Q: What does PET-OMat-S (machine-learned potential) give for a neutral Zn vacancy (V(Zn)) (next to 3 S and 1 Se) in Zn2SSe [R3m, No. 160] (28-atom cell, chemical potentials of the pure elements)?
A: The formation energy is 3.61 eV.

Task: estimate the LAK result for a neutral O vacancy (site 1 of 2) in NbO2 [I41/a] (24-atom cell, Nb-rich) (remark: doubtful: it includes the strain energy of another functional's geometry).
Answer: formation energy 1.69 eV

Q: What does r2SCAN give for the (110) surface of BeNi [Pm-3m] (7.3 Å film)?
A: The work function is 5.17 eV.

Q: What does LDA give for BiSbSeTe2 [R3m, No. 160]?
A: The lowest optical phonon at the zone centre (negative if imaginary) is 48.94 cm⁻¹.

Task: estimate the PBEsol result for S substituting for N (site 4 of 4) in α-Si3N4 [P31c] (1 in 16) (remark: doubtful: it includes the strain energy of another functional's geometry).
Answer: substitution energy 4.73 eV

Q: What does PBEsol give for YGaO3 [R-3c, No. 167]?
A: The electron effective mass is 0.51 m_e.

Q: What does r2SCAN+rVV10 give for a sheet of SnHfO3 [R-3, No. 148] (2 ML)?
A: The electron affinity is 2.52 eV.

Q: What does revPBE give for a neutral N vacancy (site 4 of 4) in Ge3N4 [P31c] (28-atom cell, Ge-rich) (remark: doubtful: it includes the strain energy of another functional's geometry)?
A: The formation energy is 2.40 eV.

Task: estimate the PBE result for a substitutional Zn impurity at the Al site (Zn(Al)) (next to 9 Al, 2 Mo and 3 Ru) in MoRuAl4 [Cmmm, No. 65] (1 of 24 replaced).
Answer: lattice constant a 4.546 Å, lattice constant b 8.548 Å, lattice constant c 4.551 Å, mean distance from the doped site to its 14 nearest neighbours 2.873 Å and change in volume per atom -0.065 %

Task: estimate the rVV10 result for a neutral Mo vacancy in WMoSTe3 [P3m1] (24-atom cell, from the pure elements).
Answer: formation energy 3.18 eV

Task: estimate the MACE-MPA-0+D3(BJ) (machine-learned potential) result for Mg6TeSeO12 [R-3, No. 148].
Answer: volume 10.8 Å³/atom

Task: estimate the r2SCAN result for Ga2AlInO6 [R3, No. 146].
Answer: electron effective mass 0.27 m_e

Task: estimate the PBEsol result for a neutral Mo antisite on the Ga site (Mo(Ga)) in Mo2GaC MAX phase [P63/mmc, No. 194] (32-atom cell, chemical potentials of the pure elements).
Answer: formation energy 1.71 eV

Task: estimate the r2SCAN result for Pb4HfNbTi2O12 [Amm2, No. 38].
Answer: volume 13.3 Å³/atom

Q: What does PBEsol give for the (010) facet of Ga4AlAs4Sb [Cm, No. 8] (slab thickness = 8.1 Å)?
A: The ionization potential is 4.94 eV.

Q: What does PBE give for Hf substituting for Nb (site 1 of 2) in Ta2Nb2AsP3 [C2] (12.5% Hf)?
A: The density of states within about 0.4 eV of the Fermi level is 0.257 states/eV per atom.

Task: estimate the r2SCAN+D3(BJ) result for the (001) facet of CdO [Fm-3m, No. 225] (slab thickness = 4.7 Å).
Answer: ionization potential 5.00 eV

Task: estimate the HSE06 result for a neutral native Hf interstitial (Hf(i)) in HfAsI [P3m1, No. 156] (27-atom supercell, -1% in-plane biaxial strain, (0001)-oriented in the ordered crystal's frame).
Answer: largest spin moment on one atom 0.174 μB

Task: estimate the PBEsol result for the (010) facet of W2MoGe2Si4 [C2/m, No. 12] (slab thickness = 9.1 Å).
Answer: work function 4.44 eV

Task: estimate the MACE-MPA-0 (machine-learned potential) result for PdPtGe [Pm].
Answer: formation energy -0.47 eV/atom

Q: What does SevenNet-0+D3(BJ) (machine-learned potential) give for BiSbTe3 [Cm, No. 8]?
A: The shear modulus (Hill average) is 12.73 GPa and the Young's modulus (Hill average) is 34.71 GPa.

Task: estimate the r2SCAN result for a neutral N vacancy (V(N)) in TiN (32-site supercell).
Answer: density of states within about 0.4 eV of the Fermi level 0.423 states/eV per atom

Task: estimate the PBEsol result for a (11-20) film of Bi (approximately 9 Å thick, with Sn on the outermost Bi sites).
Answer: density of states within about 0.2 eV of the Fermi level 0.543 states/eV per atom

Q: What does PET-OMat-S (machine-learned potential) give for CrGe2SeS2 [Immm, No. 71]?
A: The highest zone-centre vibration of the computed cell is 197.0 cm⁻¹.

Task: estimate the PW91 result for a substitutional F impurity at the N site (F(N)) (next to 4 Ta and 2 W) in TaWN2 [Pmm2, No. 25] (F doping level: 12.5%).
Answer: density of states within about 0.4 eV of the Fermi level 0.383 states/eV per atom

Experimentally, Ga2O3 (β) has an electron affinity of 4 eV (bulk).
Q: What does revTPSS give for the (0001) facet of α-Ga2O3 [R-3c, No. 167] (slab thickness = 4.5 Å)?
A: The electron affinity is 3.78 eV.

Q: What does PBEsol give for the (110) facet of AuCuAl4 [Cmme, No. 67] (slab thickness = 6.6 Å)?
A: The work function is 4.60 eV.

Q: What does PET-OMat-S (machine-learned potential) give for a neutral Al vacancy (V(Al)) in rhombohedral BiAlO3 [R3c, No. 161] (40-atom cell, chemical potentials of the pure elements)?
A: The formation energy is 9.78 eV.

In experiments on CdS (P63mc), the transverse speed of sound is 1.8 km/s (300 K). In experiments on CdS (wurtzite, P63mc), the longitudinal speed of sound is 4.24 km/s and the Debye temperature is 215 K (calorimetric, low-temperature limit).
Q: What does Stillinger-Weber (force field) give for hawleyite (CdS)?
A: The longitudinal speed of sound in a polycrystal is 4.913 km/s, the transverse speed of sound in a polycrystal is 2.937 km/s and the elastic Debye temperature is 331.6 K.

Task: estimate the LDA result for a neutral native O interstitial (O(i)) in pyrolusite (MnO2) (24-site supercell).
Answer: density of states within about 0.4 eV of the Fermi level 0.342 states/eV per atom, net spin moment of the cell 0.007 μB and largest spin moment on one atom 2.522 μB

Task: estimate the PBE result for the (110) surface of Cu [Fm-3m] (9.0 Å film).
Answer: density of states within about 0.2 eV of the Fermi level 0.351 states/eV per atom

Task: estimate the r2SCAN result for the (100) facet of MnSeO3 [Pnma, No. 62] (slab thickness = 12.0 Å) (remark: not the ground state).
Answer: mean distance to the nearest neighbour 1.809 Å, distance between the film's outermost nuclei 11.04 Å and shortest distance between two atoms 1.715 Å